Calculated properties

Task: estimate the LAK + Boltzmann transport with a constant mean free path result for ScRe2O6 (space group P21/c) (r2SCAN-relaxed structure, b < c < a) (remark: the same calculation in r2SCAN missed its lab check; so anisotropic that a polycrystal's value can lie far from the mean).
Answer: single-band carrier concentration at 295 K from the absolute value of the mean R_H 1.32 ×10²² cm⁻³ and 295 K Hall mobility per nm of MFP 1.74 cm²/Vs

Q: What does PBEsol give for polar orthorhombic (Pca21) HfO2 with Sn on 3.12% of the cation sites and uncompensated vacancies on 1.56% of the O sites (stress-free, one quasi-random Hf31SnO63 cell, single domain, axis 1 the long one and 3 along the polarization as counted from fluorite) (remark: not checked against measurements)?
A: The piezoelectric coefficient d33 is -1.7 pm/V, the piezoelectric coefficient d31 is -2.9 pm/V, the piezoelectric coefficient d32 is -2.4 pm/V, the piezoelectric coefficient d15 is -3.0 pm/V, the piezoelectric coefficient d24 is 7.8 pm/V and the d33,f (clamped film, along c) is -3.33 pm/V.